| Compound | Space group | Case | Method | Remark | Result |
|---|---|---|---|---|---|
| NiCoSi₂ | P2₁ | using the CoPtSi₂ cell parameters | LAK | - | computed band gap 0.00 eV |
| TiAg | Pm-3m | - | HSE06 hybrid DFT | doubtful | net moment 0.72 μB/atom |
| GaSeS | P-1 | - | DFT-LDA | - | shear modulus (Hill average) 19.00 GPa; Young's modulus (Hill average) 48.98 GPa; Poisson's ratio (Hill average) 0.289 |
| ordered GaTeCl₀.₅Br₀.₅ | P1̄ | ordered P1̄ structure with 50% unlike-atom pairs | r2SCAN+D3(BJ) | - | density 4.405 g/cm³; mean distance to the nearest neighbour 2.369 Å; lattice constant a 9.674 Å; lattice constant b 9.700 Å; lattice constant c 10.30 Å |
| Ge6SSe4Te | Cm | at 4.5 GPa | HSE06 hybrid DFT | - | computed band gap 0.30 eV |
| SrAg5 | F-43m | - | PET-OMat-S (machine-learned potential) | - | longitudinal speed of sound in a polycrystal 3.093 km/s; transverse speed of sound in a polycrystal 1.344 km/s; elastic Debye temperature 162.6 K |
| Ni₅Rh₃ | I4̄m2 | - | DFT (PBEsol) | - | volume 11.7 Å³/atom |
| Al₆Ga₂Fe | P6̄2m | - | DFT (PBEsol) | - | lowest optical phonon at the zone centre (negative if imaginary) 92.31 cm⁻¹ |
| Cu₂Fe₃Ir₃ | Cmmm | -2.4% biaxial strain parallel to (001) | HSE06 hybrid DFT | - | net moment 1.58 μB/atom |
| Ca₄Sb₂S | I4/mmm | - | PET-MAD-S 1.6 (machine-learned potential) | - | energy of formation -1.50 eV/atom |
| Co₂FeHf₃ | P3̄m1 | - | MACE-MPA-0 (machine-learned potential) | - | lowest optical phonon at the zone centre (negative if imaginary) 65.42 cm⁻¹ |
| InCu₃Au₄ | I4/mmm | under uniaxial strain of +2.4% in the [100] direction | DFT (PBEsol) | - | density of states within about 0.2 eV of the Fermi level 0.332 states/eV per atom; uniaxial stress, positive in tension 0.572 GPa |
| In₂Cu₂NiAuTi₂ | P4̄m2 | - | HSE12s+SOC | - | density of states within about 0.2 eV of the Fermi level 0.239 states/eV per atom |
| Bi₂SSe₂ | C2/m | - | r2SCAN meta-GGA | - | density 6.719 g/cm³; mean distance to the nearest neighbour 2.853 Å; lattice constant a 7.142 Å; lattice constant b 12.50 Å; lattice constant c 7.060 Å; β of the conventional cell 107.5 ° |
| In2BiS | R-3m | - | r2SCAN+D4 | - | volume 26.2 Å³/atom |
| Sc3SiS2 | Immm | -1% biaxial strain in the (001) plane | r2SCAN meta-GGA | - | density of states within about 0.2 eV of the Fermi level 0.292 states/eV per atom; energy relative to the unstrained cell 2.378 meV/atom; mean in-plane stress, positive in tension -2.079 GPa |